First-principles data

1. Hf2TiSe4S2 (P-1): rVV10 cell volume per atom 23.8 Å^3/atom
2. KNaCdSe2 (I-4m2), in the KNaCdTe2 lattice: HSE06 calculated VBM–CBM gap 1.77 eV
3. Ba2OBrI (C2/m): PBEsol (remark: without LO-TO splitting) highest phonon wavenumber at q = 0 (without LO–TO splitting) 407 cm⁻¹
4. Ge3O4 (Pbam): PET-MAD-S 1.6 (machine-learned potential) directionally averaged lattice thermal conductivity κL at 300 K 8.937 W m-1 K-1, orientation-averaged phonon thermal conductivity at 300 K for isotopically pure material 9.267 W m-1 K-1
5. Ag2Cu (P4/nmm): WC (remark: without LO-TO splitting) highest phonon wavenumber at q = 0 (without LO–TO splitting) 221 cm⁻¹
6. NbW3S8 (R-3m): LDA electronic density of states near the Fermi level (within about 0.4 eV) 0.387 states/eV per atom
7. wurtz-stannite Ag2CdSiS4, (010) biaxial strain, ε = +1.2%: MACE-MPA-0+D3(BJ) (machine-learned potential) E_strained − E_unstrained 1.144 meV per atom, direction-averaged in-plane stress σip (positive for tension) 0.718 GPa
8. Ba4PI4Br (C2/m), (100) biaxial strain, ε = +1.6%: PBEsol cell volume per atom 45.3 Å^3/atom